Simulation summary

- amorphous In-Ga-Zn oxide (In:Ga:Zn = 1:1:4), O atom (bonded to 1 Ga and 3 Zn; 3.57 Å from the defect) at interstitial H (charge -1; as H on metal; nearest metals Zn at 1.6 Å, Zn at 1.7 Å, Ga at 3.0 Å, Ga at 3.1 Å and Zn at 3.6 Å): DFT-r2SCAN (remark: such values missed their lab check; a learned potential made the glass; usually not the lowest form at this charge; the sign means little, as η is near 1) ¹⁷O quadrupole coupling constant (C_Q) -1.63 MHz, quadrupolar asymmetry parameter ηQ 0.97
- amorphous In-Ga oxide (In:Ga = 1:5), O atom (bonded to 3 Ga; 3.24 Å from the defect) at interstitial H (charge -1; as a hydroxyl; nearest metals Ga at 2.6 Å, Ga at 2.6 Å, Ga at 2.8 Å, Ga at 2.8 Å and In at 3.0 Å): DFT-r2SCAN (remark: such values missed their lab check; a learned potential made the glass; the structure isn't a minimum in HSE06; metals trap two of the electrons, and in HSE06 such forms are almost never as stable as charge +1; includes a lasting rearrangement of the glass; the sign means little, as η is near 1) ¹⁷O quadrupole coupling constant (C_Q) 3.94 MHz, quadrupolar asymmetry parameter ηQ 0.97
- amorphous gallium-zinc oxide (1:1 Ga:Zn), O atom (bonded to 3 Ga at 1.87 to 1.89 Å), defect-free, quenched sample 6: LAK on r2SCAN geometries (remark: such values missed their lab check; a learned potential made the glass) ¹⁷O quadrupole coupling constant (C_Q) 5.01 MHz
- amorphous In-Ga-Zn oxide (In:Ga:Zn = 1:4:1), O atom (bonded to 3 Ga at 1.87 to 1.99 Å), defect-free, quenched sample 3: r2SCAN with semicore states (remark: such values missed their lab check; a learned potential made the glass) ¹⁷O quadrupole coupling constant (C_Q) 6.16 MHz
- amorphous indium gallium zinc oxide with an atomic ratio of In:Ga:Zn = 3:2:1, O atom (bonded to 1 In, 1 Ga and 1 Zn; 2.54 Å from the defect) at an O vacancy holding one H (charge +1; as H on metal; the missing O was bonded to 2 In, 1 Ga and 1 Zn; nearest metals Ga at 1.9 Å, Zn at 2.1 Å, In at 2.3 Å, In at 2.7 Å and In at 3.2 Å): LAK on r2SCAN geometries (remark: such values missed their lab check; a learned potential made the glass) ¹⁷O quadrupole coupling constant (C_Q) 2.36 MHz
- amorphous indium gallium zinc oxide with an atomic ratio of In:Ga:Zn = 3:1:1, O atom (bonded to 3 In and 1 Zn; 2.65 Å from the defect) at an O vacancy with one H 2.9 Å away (charge -1; as H on metal; the missing O was bonded to 2 In, 1 Ga and 1 Zn; the metals nearest to the vacant site are Ga at 1.4 Å, In at 2.0 Å, In at 2.2 Å, Zn at 2.4 Å and Ga at 3.2 Å): HSE06 on r2SCAN geometries (remark: such values missed their lab check; a learned potential made the glass; the structure isn't a minimum in HSE06; it may ionize in a larger cell; metals trap two of the electrons, and in HSE06 such forms are almost never as stable as charge +1) ¹⁷O quadrupole coupling constant (C_Q) -2.64 MHz
- amorphous In-Ga-Zn oxide (In:Ga:Zn = 2:3:1), O atom (bonded to 2 In, 1 Ga and 1 Zn; 2.98 Å from the defect) at an O vacancy holding one H (charge -1; as H on metal; the missing O was bonded to 2 In, 1 Ga and 1 Zn; nearest metals In at 2.1 Å, Zn at 2.1 Å, Ga at 2.3 Å, In at 2.9 Å and Ga at 3.4 Å): LAK on r2SCAN geometries (remark: such values missed their lab check; a learned potential made the glass; it may ionize in a larger cell; metals trap two of the electrons, and in HSE06 such forms are almost never as stable as charge +1) ¹⁷O quadrupole coupling constant (C_Q) 4.90 MHz
- amorphous indium-gallium oxide (1:2 In:Ga), O atom (bonded to 2 In and 1 Ga; 3.13 Å from the defect) at an O vacancy holding two H (charge +2; as one H on metal and a hydroxyl; the missing O was bonded to 3 Ga; nearest metals Ga at 2.0 Å, Ga at 2.1 Å, Ga at 2.3 Å, Ga at 2.8 Å and Ga at 3.1 Å): LAK on r2SCAN geometries (remark: such values missed their lab check; a learned potential made the glass) ¹⁷O quadrupole coupling constant (C_Q) 5.05 MHz
- amorphous gallium-zinc oxide (5:1 Ga:Zn), O atom (bonded to 2 Ga; 2.83 Å from the defect) at interstitial H (charge -1; as H on metal; nearest metals Ga at 1.5 Å, Ga at 2.7 Å, Ga at 2.8 Å, Ga at 3.2 Å and Zn at 3.4 Å): LAK on r2SCAN geometries (remark: such values missed their lab check; a learned potential made the glass; usually not the lowest form at this charge) ¹⁷O quadrupole coupling constant (C_Q) 4.87 MHz
- amorphous indium-zinc oxide (2:1 In:Zn), O atom (bonded to 3 In and 1 Zn at 2.04 to 2.23 Å), defect-free, quenched sample 7: LAK on r2SCAN geometries (remark: such values missed their lab check; a learned potential made the glass) ¹⁷O quadrupole coupling constant (C_Q) 2.11 MHz
- amorphous Ga-Zn oxide (Ga:Zn = 1:2), O atom (bonded to 1 Ga and 3 Zn; 3.77 Å from the defect) at an O vacancy holding one H (charge -1; as H on metal; the missing O was bonded to 1 Ga and 3 Zn; nearest metals Ga at 1.7 Å, Zn at 1.9 Å, Zn at 2.1 Å, Zn at 2.3 Å and Ga at 3.5 Å): LAK on r2SCAN geometries (remark: such values missed their lab check; a learned potential made the glass; metals trap two of the electrons, and in HSE06 such forms are almost never as stable as charge +1) ¹⁷O quadrupole coupling constant (C_Q) 2.37 MHz
- amorphous indium-zinc oxide (1:3 In:Zn), O atom (bonded to 2 In and 1 Zn; 2.75 Å from the defect) at interstitial H (charge -1; as H on metal; nearest metals Zn at 1.6 Å, In at 1.9 Å, Zn at 2.7 Å, Zn at 3.0 Å and Zn at 3.1 Å): DFT-r2SCAN (remark: such values missed their lab check; a learned potential made the glass; usually not the lowest form at this charge) ¹⁷O quadrupole coupling constant (C_Q) 4.80 MHz, quadrupolar asymmetry parameter ηQ 0.06